| Formula | Space group | Case | Functional | Remark | Effective mass of electrons [m_0] |
|---|---|---|---|---|---|
| Al3SiCP2N | Cm, #8 | - | r2SCAN | doubtful: the gap is so narrow that the bands may be inverted | 0.24 |
| MgSnH6 | P312 | - | WC | - | 0.25 |
| BaSrHf2O6 | P4/mmm, #123 | - | r2SCAN | - | 0.48 |
| C8H26Al2N4 | P-1 | +2% biaxial strain in the (001) plane, other dimensions held | r²SCAN+D3(BJ)-ATM | - | 1.20 |